InSe in R-3m; r2SCAN+rVV10; density: 5.44 g/cm³; energy above competing phases: -38 meV/atom; cohesive energy: 3.32 eV/atom [measured: InSe (phase not stated): density 5.55 g/cm³]
hexagonal KPbLaCl6 in P-6; r2SCAN; electronic permittivity: 3.84
cubic ScCu4Zn in F-43m, wavelength: 633, thickness: 10; PBE; mean absorption of a small sphere in water from 700 to 1350 nm: 3.7 μm² per μm³; mean ε2 of the transitions between bands from 800 to 2500 nm: 45.3
orthorhombic FeIr3 in Cmmm; r2SCAN; net moment: 0.00 μB per atom
orthorhombic Ba2CuInH4 in Amm2; r2SCAN; highest vibration at Γ, without the longitudinal shift: 1390 cm⁻¹
tetragonal CaIn2Sn in P4/mmm; PBEsol; net moment: 0.00 μB per atom
AgLuTe2 in P-4n2; r2SCAN; net moment: 0.00 μB per atom
cubic LuGaTe2 in Fd-3m; PBEsol, at 300 K with vibrations; volume at 300 K with vibrations by PBEsol: 29.13 Å³ per atom
monoclinic Zr2HS3Cl3 in Cm; HSE06; computed least direct gap: 3.27 eV
alpha-bismuth orthotantalate; HSE06; computed band gap: 4.46 eV [measured: BiTaO4 (phase not stated): band gap 2.7 eV]
monoclinic HgZnI4 in P21/m; a calculation of effective masses (r2SCAN on HSE06+D3's structure, without spin-orbit coupling); mean hole mass: 0.99 mₑ; density-of-states mass of the electrons: 0.26 mₑ; electron mass in the lightest direction: 0.23 mₑ; electron mass in the heaviest direction: 0.34 mₑ; electrons' distance to the next band at their edge: 0.66 eV; density-of-states mass of the holes: 2.03 mₑ
tetragonal LaFeGe3 in I4mm; r2SCAN; energy of formation: -0.45 eV per atom